First-principles data

When TaWO5 [C2/c] is calculated with GAM (remark: doubtful: it relaxed to a cell whose proportions differ from the given one's by over 8%), the density of states within about 0.4 eV of the Fermi level is 0.550 states/eV per atom.
When CoB [P63/mmc] is calculated with r2SCAN, the lowest optical phonon at the zone centre (negative if imaginary) is 278.3 cm⁻¹.
When MnCo2PdNi4 [P-4m2] is calculated with SevenNet-l3i5 (machine-learned potential), the bulk modulus is 194 GPa.
We ran PET-MAD-S 1.6 (machine-learned potential) on WPd [P4/nmm] and found that its bulk modulus is 222 GPa.
When Ni2VTaO6 [R3] is calculated with OFR2 (remark: doubtful: it includes the strain energy of another functional's geometry), the formation energy is -1.99 eV per atom.
We ran r2SCAN on Pb2CdSnTe4 [Cccm] (+1.6% uniaxial strain along [100]) and found that its density of states within about 0.4 eV of the Fermi level is 0.077 states/eV per atom, its energy relative to the unstrained cell is 1.262 meV/atom and its uniaxial stress, positive in tension is 0.812 GPa.
We ran r2SCAN on CaMoF6 [R-3m] (on the lattice of SrMoF6) and found that its mean distance to the nearest neighbour is 2.049 Å and its mean distance from the Ca site to its 12 nearest neighbours is 2.737 Å.
We ran PBEsol on RuCu3Al [I4mm] and found that its volume is 12.2 Å³ per atom.